Calculated properties

Calculations on a nitrogen monovacancy in h-BN in P63/mmc (at the measured lattice, charge 0, spin 1/2, about Cs symmetry, nucleus: B with 2 N at 1.46 to 1.48 Å, 2.42 Å from the atom with the most spin, mean of 2 alike) with HSE06 (remark: in a test radical the isotropic part was over 25% off the all-electron value) yield a boron-11 hyperfine tensor eigenvalue closest to zero of 33.8 MHz, a boron-11 HFC principal value (second largest in magnitude) of 37.6 MHz, a principal ¹¹B hyperfine coupling constant with the largest absolute value of 70.4 MHz and a core-polarization contribution to the ¹¹B isotropic hyperfine coupling constant of -11.3 MHz.